Simulation summary

With r2SCAN on HSE06 geometries, we obtain for Cl on O's site next to Si on Zr's site in monoclinic ZrO2 [P21/c] (charge 0, spin 1/2, on the O site with 3 Zr at a mean 2.09 Å, about C1 symmetry, nucleus: Zr with 7 O at 2.07 to 2.27 Å, 3.18 Å from the atom with the most spin) (remark: not checked against measurements; this charge is never the stable one) an e²qQ/h (⁹¹Zr) of -13.8 MHz.